Calculated properties

rock-salt SrO (Fm-3m) | GW (G₀W₀@PBEsol) | theoretical band gap: 5.03 eV; vs lab value: band gap = 5.7 eV
HfTi3Si3Ge (Pm) | DFT (PBEsol) | electronic density of states near the Fermi level (within about 0.2 eV): 0.283 states/eV per atom